{"compound": "1L-GaS/1L-WSeTe", "method": "r²SCAN+rVV10 with HSE06 band edges", "conduction band lineup (GaS measured from WSeTe) [eV]": -0.351}